Computed values

| crystal | symmetry | case | functional | remark | result |
|---|---|---|---|---|---|
| α-cristobalite SiO2(101) with 4.9 single silanols per nm² | - | band of the antisymmetric Hf-O stretch of O bonded to two Hf (mixed with the motion of the slab's own bonds; one mode per cell) at the reacting site after the step Hf-O-H* + HfCl4 → Hf-O-HfCl3* + HCl (earlier: HfCl4 binds at O-H and loses Cl as HCl, then H2O replaces the grafted group's Cl with OH, releasing HCl (three times)), 1.6 nm² cell | DFT-PBEsol | not checked against measurements; the product may have lower forms; less sure, as it couples to atoms that were held | infrared intensity (per cell, field normal to the surface) 5.0 km/mol |
| clean (100) surface of TiN | - | inhibitor layer of hexafluoroacetylacetone (enol) (bound by Hhfac → C5HO2F6* + ½ H2), 1.78 nm² cell | rev-vdW-DF2//r2SCAN+rVV10 | r2SCAN+rVV10 missed its lab check on layers' densities and losses; its electronic state is in doubt | reaction energy per added molecule (from 0 to 0.6 per nm²) -2.62 eV; reaction energy per added molecule (from 0.6 to 1.1 per nm²) -2.56 eV; reaction energy per added molecule (from 1.1 to 1.7 per nm²) -2.53 eV; reaction energy per added molecule (from 1.7 to 2.2 per nm²) -2.27 eV |
| In on Sn's site beside a vacancy of S in free-standing monolayer 1T-SnS2 | - | - | hybrid DFT (HSE06) | such sites, shapes and spins missed their lab check | net spin moment (charge -1) 0.0 μB; distance from the In atom to its nearest neighbour, S (charge -1) 2.47 Å; Bader charge of the In atom (charge -1) 1.39 e |
| thermal ALD of CoSi on Co/Si-terminated CoSi(100) from Co(tmeda)Cl2, then SiH3N(CH3)2 | - | doses: 10 Pa for 2 s then 100 Pa for 10 s, with 5 s purges, tmeda: tetramethylethylenediamine | a mean-field microkinetic model on r2SCAN+rVV10//rev-vdW-DF2 (worse than guessing on published processes) | this model missed its lab check; growth from the precursor alone may be false; the precursor already loosens a ligand as it lands; the model has no sink for the precursor's carbon, so any that stays limits growth; some by-products' volatility is assumed; the slab's lower magnetic state isn't used; self-limited growth, off the film's composition, with solid C favoured; the amount may depend on the film's assumed reach | net Co growth per cycle (400 °C) 14 atoms/nm²; net Si growth per cycle (400 °C) 27 atoms/nm² |
| gaseous Ir(MeCp)⁻ | - | quartet, anion of: (methylcyclopentadienyl)iridium | r2SCAN-D4//ωB97X-D3(BJ) | - | electronic energy of the doublet relative to the quartet 0.47 eV |
| rhombohedral GeTe | - | point defect Ti_Ge | DD-RSH-CAM | a charge may not be stable; this method missed its lab check | highest stable charge 1 e; lowest stable charge 0.00 e |
| underdense amorphous InGaZnO4 of density 5.53 g/cm³ | - | O atom (bonded to 1 Ga and 3 Zn; 3.15 Å from the defect) at an O vacancy (charge 0; the missing O was bonded to 1 In, 1 Ga and 1 Zn; nearest metals Zn at 2.2 Å, In at 2.2 Å, Ga at 2.6 Å, Zn at 3.2 Å and Zn at 3.3 Å) | DFT (r2SCAN) | not checked against measurements; a learned potential made the glass; it may ionize in a larger cell; with the core hole its sign may differ | initial-state O 1s binding-energy shift (relative to its element's mean in the defect-free film) 0.81 eV; initial-state O 1s binding-energy shift (relative to the same atom without the defect) 0.25 eV |
| (2×1) Si(100) with H on every dimer atom, one each | - | etch step (*Ge)2(*SiH)SiH + HCl(g) → (*Ge)2SiHCl + *SiH2 (HCl breaking the Si-Si dimer bond; Ge in place of two of the site's Si neighbours), 1.18 nm² cell | r2SCAN+rVV10 | - | zero-point correction to the activation barrier (from the adsorbed state) -0.05 eV; zero-point correction to the transition-state energy (relative to the separated reactants) -0.02 eV; zero-point correction to the adsorption energy before reaction 0.02 eV; zero-point correction to the reaction energy (from the separated reactants to the product) 0.07 eV |
| dissociative electron ionisation of an isolated RhH(PF3) molecule giving neutral Rh(PF3), H⁺ and 2 outgoing electrons | - | - | ωB97M-V//ωB97X-D3(BJ) | not checked against measurements; unsure, as CCSD(T) disagrees | thermochemical threshold energy at 0 K 16.08 eV |
| tetragonal (P42/nmc) Hf0.5Zr0.5O2:Mg with Mg at a cation-site fraction of 6.25% and compensating V_O at an O-site fraction of 3.12% | - | clamped to the polar phase's (111) plane at 0% biaxial strain, in its own lowest orientation, one quasi-random Hf15Zr15Mg2O62 cell | DFT (LDA) | not checked against measurements; the tetragonal cell is distorted, and is tetragonal only on average | shortest edge of the pseudocubic cell 5.013 Å; middle edge of the pseudocubic cell 5.039 Å; longest edge of the pseudocubic cell 5.077 Å |
| gas-phase dissociation Y(OMe)3 → Y(OMe)2 + OCH3 | - | - | B2GP-PLYP-D3(BJ)//ωB97X-D3(BJ) | not checked against measurements | bond dissociation energy at 0 K 4.72 eV |
| amorphous In-Ga-Zn-O (In:Ga:Zn = 4:1:1) | - | In atom (bonded to 6 O; 2.67 Å from the defect) at interstitial H (charge -1; as a hydroxyl; nearest metals In at 2.5 Å, Zn at 2.6 Å, In at 2.7 Å, In at 2.7 Å and In at 3.0 Å) | DFT (r2SCAN) | not checked against measurements; a learned potential made the glass; it may ionize in a larger cell; metals trap two of the electrons, and in HSE06 such forms are almost never as stable as charge +1; without the cell's charged background, about 0.2 eV higher per unit of positive charge; with the core hole its sign may differ | initial-state In 1s binding-energy shift (relative to its element's mean in the defect-free film) -0.29 eV; initial-state In 1s binding-energy shift (relative to the same atom without the defect) -0.32 eV |
| Hf(MeCp)2Me(OMe) adsorbed on amorphous HfO2 with 6.7 OH per nm² | - | coverage 0.42 per nm², intact | r2SCAN+rVV10 | not checked against measurements; one small patch, and a learned potential made the glass | adsorption energy (negative if bound) -1.51 eV |
| bare Ru(0001) | - | inhibitor layer of trimethoxy(propyl)silane (bound by Si(nPr)(OMe)3 → SiC6H15O3* + ½ H2), 1.57 nm² cell | optB88-vdW//r2SCAN+rVV10 | r2SCAN+rVV10 missed its lab check on layers' densities and losses | saturation coverage (until sites run out or further molecules gain over 1.1 eV less than the first) 1.9 molecules per nm² |
| CuLaGe2 | Cmcm, #63 | r2SCAN structure, axes c < a < b | DFT (r2SCAN) | - | mean Fermi velocity 6.80 ×10⁵ m/s |
| OH-terminated amorphous TiO2 (4.1 OH nm⁻²) | - | reaction O-H* + Ru(dmbd)(CO)3 → O-Ru(CO)3(dmbd·H)* (Ru(dmbd)(CO)3 = tricarbonyl(2,3-dimethylbutadiene)ruthenium), 1.46 nm² cell, gas at 10 Pa | transition-state theory on rev-vdW-DF2//r2SCAN+rVV10 | this method missed its lab check on sticking probabilities; a lower path may exist; one patch of a glass that a learned potential made | Arrhenius activation energy of the reaction from the adsorbed state (250 °C) 0.65 eV; log10 of the rate constant of the reaction from the adsorbed state in s⁻¹ (250 °C) 6.3; log10 of the reverse rate constant in s⁻¹ (250 °C) 10.6; log10 of the forward rate per site in s⁻¹, ignoring the reverse reaction (250 °C) -1.0 |